- SiO<sub>2</sub> (space group Pccn, orthorhombic), (100) biaxial strain, ε = +3%: r²SCAN distance from Si to its farthest first-shell neighbor 1.626 Å, ε<sub>zz</sub> (z normal to the (100) plane) -2.698 %
- MnP-type NiSi, (001) biaxial strain, ε = +1%: GGA-PBE distance from Si to its farthest first-shell neighbor 2.695 Å, ε<sub>zz</sub> (z normal to the (001) plane) -0.883 %
- RuCo4Si10 (space group C2/m), at 2 GPa: GGA-PBE distance from Si to its farthest first-shell neighbor 2.853 Å, volumetric strain -1.142 %
- PtPdSi2 (space group Pmc21): GGA-PBE distance from Si to its farthest first-shell neighbor 2.845 Å
- WGeSiO6 (space group P2), +1.5% uniaxial strain along [001]: GGA-PBE distance from Si to its farthest first-shell neighbor 1.642 Å, mean ε<sub>trans</sub> -0.520 %
- ZnSiO<sub>3</sub> (space group Ibam, orthorhombic), uniaxial strain ε = +1.5% along [100]: GGA-PBEsol distance from Si to its farthest first-shell neighbor 1.631 Å, mean ε<sub>trans</sub> -0.629 %
- TaTiSiGe (space group Pmmn, orthorhombic), (100) biaxial strain, ε = +1.2%: r²SCAN distance from Si to its farthest first-shell neighbor 3.006 Å, ε<sub>zz</sub> (z normal to the (100) plane) -0.982 %
- LaPt2GeSi (space group Pmm2), +3% biaxial strain in the (100) plane: GGA-PBEsol distance from Si to its farthest first-shell neighbor 2.550 Å, ε<sub>zz</sub> (z normal to the (100) plane) -2.862 %